Computed values

trigonal GaAl2Sb2As [P3m1]; PBEsol; cell volume per atom: 27 Å³/atom